Simulation summary

## a bilayer of GaSe-type Ga2SeTe (Se-Ga-Ga-Te from the bottom) on SnSe2 sliding from AbC AccA to AbC BaaB stacking, sites lettered from the bottom, anions in capitals, strained to a common lattice
DFT-LDA results
remark: not checked against measurements; rough, as the gap is nearly or fully closed; the LDA lacks long-range dispersion
interlayer binding energy (in AbC BaaB stacking): 10.81 meV/Å²

## 5-layer stack of BN in Ab Ca Ac Ca Ac stacking, sites labeled bottom to top, uppercase for anions and lowercase for cations
rev-vdW-DF2 results
remark: not checked against measurements; this method probably binds layers somewhat too strongly
Eb per interface: 21.22 meV/Å^2

## van der Waals heterostructure of monolayer MoS₂ on polar monolayer Ga₂S₃ (α-In₂Se₃ structure), commensurate 2×2/√3×√3 heterobilayer, twist angle 30°, strain applied to the polar layer, whose dipole points away from MoS₂ on its 6-fold coordinated face
rev-vdW-DF2 results
remark: not checked against measurements; this method probably binds layers somewhat too strongly
interlayer E_bind: 16.00 meV/Å^2

## bilayer of GaSe-type GaInS2 (S-In-Ga-S from the bottom) on ZrS2 sliding from AbC AbbA to AbC BccB stacking, sites labeled bottom to top, uppercase for anions and lowercase for cations, strained to the same lattice parameter
DFT-LDA results
remark: not checked against measurements; the LDA lacks long-range dispersion
interlayer binding energy (in AbC AbbA stacking): 11.04 meV/Å²